First-principles data

Compound; System; Theory; Remark; Homogeneous-switching coercive field from the path's steepest slope, forward [MV/cm]; E_c (intrinsic, max. path slope, backward) [MV/cm]
wurtzite AlN co-doped with Mg (8.33% of cation sites) and Ti (8.33% of cation sites); film orientation (0001), biaxial strain -2%, one Al40Mg4Ti4N48 SQS, switching path: uniform, via layered hexagonal; r²SCAN+rVV10; "this method missed its lab check; real films switch at far lower fields"; 39.4; 38.0
polar orthorhombic (Pca21) ZrO2 with Sn on 6.25% of the cation sites; (111) film at -2% biaxial strain, one quasi-random Zr30Sn2O64 cell, uniform polarization reversal with the polar and spacer layers swapping roles; r²SCAN+rVV10; "this method missed its lab check; real films switch at far lower fields"; 8.5; 8.5
polar o-ZrO2 co-doped on the cation sublattice with Ge (6.25%) and Sn (6.25%); unstressed, one Zr28Ge2Sn2O64 SQS, uniform polarization inversion, SA-type oxygen displacement across the cation planes, Pbcm structure on the path; PBEsol; "the same calculation in r2SCAN+rVV10 missed its lab check; real films switch at far lower fields"; 15.8; 16.5
polar orthorhombic (Pca21) Hf0.5Zr0.5O2 with Al on 6.25% of the cation sites and H on 3.12% of the anion sites; stress-free, one quasi-random Hf15Zr15Al2O62H2 cell, uniform polarization reversal with oxygen crossing the cation planes, through Pbcm; LDA; "the same calculation in r2SCAN+rVV10 missed its lab check; real films switch at far lower fields"; 16.3; 15.8
Sr-doped polar orthorhombic Hf0.5Zr0.5O2 (Pca2₁) with Sr on 3.12% of cation sites and charge-compensating vacancies on 1.56% of O sites; (001)-oriented film at +2% epitaxial strain, biaxial, one Zr16Hf15SrO63 special quasirandom structure, uniform switching through the Pbcm phase, oxygen ions passing through the cation planes; LDA; "the same calculation in r2SCAN+rVV10 missed its lab check; real films switch at far lower fields"; 16.2; 16.2
wurtzite AlN with P on 8.33% of the anion sites; stress-free, Al48P4N44 cell, uniform polarization reversal through the layered hexagonal structure; r²SCAN; "the same calculation in r2SCAN+rVV10 missed its lab check; real films switch at far lower fields"; 41.8; 41.8
Nd-doped polar orthorhombic ZrO2 (Pca2₁) with Nd on 6.25% of cation sites and charge-compensating vacancies on 1.56% of O sites; (111) film, 0% biaxial strain, Zr30Nd2O63 SQS cell, homogeneous polarization switching with polar and spacer layers interchanged; r²SCAN; "the same calculation in r2SCAN+rVV10 missed its lab check; real films switch at far lower fields"; 7.8; 3.5
Sr-doped polar orthorhombic Hf0.5Zr0.5O2 (Pca2₁) with Sr on 6.25% of cation sites and charge-compensating vacancies on 3.12% of O sites; (111)-oriented film at +2% epitaxial strain, biaxial, one Hf15Zr15Sr2O62 special quasirandom structure, uniform switching through the Pbcm phase, oxygen ions passing through the cation planes; PBEsol; "the same calculation in r2SCAN+rVV10 missed its lab check; a lower form of the start was found late in this method; real films switch at far lower fields"; 20.0; 17.1
Ba-doped polar orthorhombic HfO2 (Pca2₁) with Ba on 6.25% of cation sites and charge-compensating vacancies on 3.12% of O sites; (001)-oriented film at +2% epitaxial strain, biaxial, one Hf30Ba2O62 special quasirandom structure, uniform switching through the Pbcm phase, oxygen ions passing through the cation planes; PBEsol; "the same calculation in r2SCAN+rVV10 missed its lab check; real films switch at far lower fields"; 17.3; 17.3
polar orthorhombic (Pca21) HfO2 with Tb on 12.5% of the cation sites and compensating vacancies on 3.12% of the O sites; stress-free, one quasi-random Hf28Tb4O62 cell, uniform polarization reversal with the polar and spacer layers swapping roles; PBEsol; "the same calculation in r2SCAN+rVV10 missed its lab check; real films switch at far lower fields"; 9.0; 2.4
wurtzite Al0.75Sc0.25N with As on 4.17% of the anion sites; stress-free, one quasi-random Al36Sc12N46As2 cell, uniform polarization reversal through the layered hexagonal structure; PBEsol; "the same calculation in r2SCAN+rVV10 missed its lab check; real films switch at far lower fields"; 19.2; 16.9
polar o-Hf0.5Zr0.5O2 co-doped on the cation sublattice with Sr (6.25%) and Nb (12.5%); σ = 0, Hf13Zr13Nb4Sr2O64 SQS (one configuration), homogeneous P reversal through P4_2/nmc; LDA; "the same calculation in r2SCAN+rVV10 missed its lab check; probably an upper bound; real films switch at far lower fields"; 8.0; 12.9
polar o-ZrO2 co-doped on the cation sublattice with Si (3.12%) and Ti (3.12%); σ = 0, one Zr30SiTiO64 SQS supercell, coherent polarization reversal with polar/spacer layer exchange; r²SCAN; "the same calculation in r2SCAN+rVV10 missed its lab check; the polar phase is strongly distorted; real films switch at far lower fields"; 2.5; 2.7
polar o-HfO2 co-doped on the cation sublattice with Ca (3.12%) and W (3.12%); σ = 0, Hf30CaWO64 SQS (one configuration), homogeneous P reversal through P4_2/nmc; LDA; "the same calculation in r2SCAN+rVV10 missed its lab check; probably an upper bound; real films switch at far lower fields"; 16.5; 15.9
polar o-ZrO2 co-doped on the cation sublattice with Ca (3.12%) and Nb (6.25%); unstressed, one Zr29Nb2CaO64 SQS, uniform polarization inversion, SA-type oxygen displacement across the cation planes, Pbcm structure on the path; r²SCAN+rVV10; "this method missed its lab check; real films switch at far lower fields"; 13.9; 14.1
Ga-doped polar orthorhombic Hf0.75Zr0.25O2 (Pca2₁) with Ga on 6.25% of cation sites and charge-compensating vacancies on 1.56% of O sites; σ = 0, Hf23Zr7Ga2O63 SQS (one configuration), homogeneous P reversal through P4_2/nmc; LDA; "the same calculation in r2SCAN+rVV10 missed its lab check; the tetragonal structure is distorted; real films switch at far lower fields"; 9.7; 7.0
polar orthorhombic (Pca21) ZrO2 with N on 3.12% of the anion sites and F on 3.12% of the anion sites; Zr32O60N2F2 cell relaxed to zero stress, spatially uniform P reversal passing through the tetragonal configuration; PBEsol; "the same calculation in r2SCAN+rVV10 missed its lab check; real films switch at far lower fields"; 11.1; 10.5
polar orthorhombic (Pca21) HfO2 with Si on 3.12% of the cation sites and Ce on 3.12% of the cation sites; stress-free, one quasi-random Hf30SiCeO64 cell, uniform polarization reversal through the tetragonal structure; PBEsol; "the same calculation in r2SCAN+rVV10 missed its lab check; the tetragonal structure is distorted; real films switch at far lower fields"; 13.7; 12.7
Tm-doped polar orthorhombic ZrO2 (Pca2₁) with Tm on 6.25% of cation sites and charge-compensating vacancies on 1.56% of O sites; σ = 0, one Zr30Tm2O63 SQS supercell, coherent polarization reversal with polar/spacer layer exchange; PBEsol; "the same calculation in r2SCAN+rVV10 missed its lab check; real films switch at far lower fields"; 7.3; 6.1
polar orthorhombic HfO2 (space group 29) with a cation-site Ce fraction of 12.5%; (111)-oriented film at +2% epitaxial strain, biaxial, one Hf28Ce4O64 special quasirandom structure, uniform switching through the Pbcm phase, oxygen ions passing through the cation planes; r²SCAN+rVV10; "this method missed its lab check; real films switch at far lower fields"; 16.6; 16.7
wurtzite AlN alloyed with Y at 33.3% of the cation sites; film orientation (0001), biaxial strain -3%, one Al32Y16N48 SQS, switching path: uniform, via layered hexagonal; LDA; "the same calculation in r2SCAN+rVV10 missed its lab check; real films switch at far lower fields"; 47.5; 46.3
Sr-doped polar orthorhombic HfO2 (Pca2₁) with Sr on 6.25% of cation sites and charge-compensating vacancies on 3.12% of O sites; (111)-oriented film at -2% epitaxial strain, biaxial, one Hf30Sr2O62 special quasirandom structure, uniform switching through the Pbcm phase, oxygen ions passing through the cation planes; r²SCAN+rVV10; "this method missed its lab check; real films switch at far lower fields"; 15.9; 18.8
polar o-ZrO2 co-doped on the cation sublattice with Mg (3.12%) and Ta (6.25%); unstressed, one Zr29Ta2MgO64 SQS, uniform polarization inversion, SA-type oxygen displacement across the cation planes, Pbcm structure on the path; r²SCAN; "the same calculation in r2SCAN+rVV10 missed its lab check; real films switch at far lower fields"; 14.4; 14.6
Pr-doped polar orthorhombic ZrO2 (Pca2₁) with Pr on 6.25% of cation sites and charge-compensating vacancies on 1.56% of O sites; unstressed, one Zr30Pr2O63 SQS, uniform polarization inversion, SA-type oxygen displacement across the cation planes, Pbcm structure on the path; LDA; "the same calculation in r2SCAN+rVV10 missed its lab check; real films switch at far lower fields"; 15.3; 14.5
polar o-phase ZrO2 (Pca2_1) doped with Sr on 3.12% of cation sites, with 1.56% of the O sites vacant for charge compensation and a further 3.12% vacant uncompensated; unstressed, one Zr31SrO61 SQS, uniform polarization inversion, SA-type oxygen displacement across the cation planes, Pbcm structure on the path; PBEsol; "the same calculation in r2SCAN+rVV10 missed its lab check; real films switch at far lower fields"; 13.6; 13.1
polar orthorhombic (Pca21) ZrO2 with N on 3.12% of the anion sites and compensating vacancies on 1.56% of the O sites; (111) film strained +2% biaxially, Zr32O61N2 model cell, polarization reversed uniformly by way of the tetragonal structure; r²SCAN; "the same calculation in r2SCAN+rVV10 missed its lab check; probably an upper bound; the tetragonal structure is distorted; real films switch at far lower fields"; 6.7; 4.4
polar orthorhombic (Pca21) Hf0.5Zr0.5O2 with Sn on 6.25% of the cation sites; (001) film at +2% biaxial strain, one quasi-random Hf15Zr15Sn2O64 cell, uniform polarization reversal with the polar and spacer layers swapping roles; PBEsol; "the same calculation in r2SCAN+rVV10 missed its lab check; real films switch at far lower fields"; 27.8; 32.5
polar o-ZrO2 co-doped on the cation sublattice with Sr (6.25%) and W (6.25%); σ = 0, Zr28Sr2W2O64 SQS (one configuration), homogeneous P reversal through P4_2/nmc; PBEsol; "the same calculation in r2SCAN+rVV10 missed its lab check; probably an upper bound; real films switch at far lower fields"; 5.0; 5.9
Sc-doped polar orthorhombic HfO2 (Pca2₁) with Sc on 6.25% of cation sites and charge-compensating vacancies on 1.56% of O sites; (111)-oriented film at -2% epitaxial strain, biaxial, one Hf30Sc2O63 special quasirandom structure, uniform switching through the Pbcm phase, oxygen ions passing through the cation planes; LDA; "the same calculation in r2SCAN+rVV10 missed its lab check; real films switch at far lower fields"; 20.2; 21.6
polar orthorhombic (Pca21) HfO2 with Sc on 12.5% of the cation sites and compensating vacancies on 3.12% of the O sites; (001) film at -2% biaxial strain, one quasi-random Hf28Sc4O62 cell, uniform polarization reversal with the polar and spacer layers swapping roles; LDA; "the same calculation in r2SCAN+rVV10 missed its lab check; real films switch at far lower fields"; 10.8; 9.8
wurtzite GaN co-doped with Zn (8.33% of cation sites) and Zr (8.33% of cation sites); film orientation (0001), biaxial strain 0%, one Ga40Zn4Zr4N48 SQS, switching path: uniform, via layered hexagonal; r²SCAN+rVV10; "this method missed its lab check; real films switch at far lower fields"; 36.9; 36.7